NaMnTe2 [R-3m] | r2SCAN meta-GGA | net spin moment 1.0 μB/atom